Simulation summary

hybrid DFT (HSE06) gives Ni incorporated on the Al sublattice (Ni(Al)) in zinc aluminum telluride [P-42m] (1 in 8) a substitution energy of 1.89 eV.